According to PBE, the trigonal Al2Co(10-10) surface (space group P-3m1) (4.8 Å slab) has a DOS near EF (about ±0.2 eV) of 0.837 states/eV per atom, a spin polarisation of the electronic states near the Fermi level of -62.13 % and a largest local spin magnetic moment μ_spin of 1.565 Bohr magnetons.
At the MACE-MPA-0+D3(BJ) (machine-learned potential) level, monoclinic GeN8Si2Sn2Zr (space group Pm) shows a formation energy from the elements of -0.56 eV per atom.
According to PET-OMat-S (machine-learned potential), the (110) surface of LiH (space group Fm-3m) (5.6 Å film) has a surface formation energy of 0.71 J m-2.
At the r2SCAN level, Zr_Ti in orthorhombic O4SnTi (space group Cmmm) (sublattice concentration 1/4) (remark: doubtful: it includes the strain energy of another functional's geometry) shows a substitution energy E_sub of -1.16 eV.
At the EAM (force field) level, the orthorhombic MoW(100) surface (space group Cmmm) (6.3 Å slab) shows a surface formation energy of 2.77 J m-2.
At the r2SCAN level, Al_C in dolomite (C2CaMgO6) (sublattice concentration 1/8) shows a net magnetic moment of the simulation cell (spin only) of 1 Bohr magnetons and a largest local spin magnetic moment μ_spin of 0.262 Bohr magnetons.
At the PBEsol level, a neutral Al-on-P antisite in Al2PAs (space group R3m) (under +1% of biaxial strain in the (0001) plane ({111} on the underlying cubic axes), 64-atom cell) shows an average nearest-neighbor outward relaxation at the defect site of 0.145 Å and a displacement d_max of the most displaced host atom of 0.198 Å.
According to PBE, a (100) slab of Si2TaTi (≈7-Å-thick layer, indices in the ordered crystal's lattice basis) has a DOS near EF (about ±0.2 eV) of 0.723 states/eV per atom.
According to PBE, zinc-blende yttrium nitride has a lattice constant a of 5.276 Å.
According to HSE06, N substituting for S (site 3 of 3) in Al2S3 (space group Cc) (1 in 18) (remark: doubtful) has a calculated width of the largest electronic gap close to EF of 1.861 eV. When undoped Al2S3 (P61) is measured, the band gap is 4.1 eV.
According to PBE+D3(BJ), In_Mn in orthorhombic manganese(II) chloride (MnCl2) (space group Ccce) (sublattice concentration 1/8) has a net magnetic moment of the simulation cell (spin only) of 4.001 Bohr magnetons and a largest local spin magnetic moment μ_spin of 4.283 Bohr magnetons.
At the PBE+D3 level, the (11-20) face of aluminum nitride (AlN) (9.4 Å slab) (remark: doubtful: it includes the strain energy of another functional's geometry) shows a surface formation energy of 2.59 J m-2.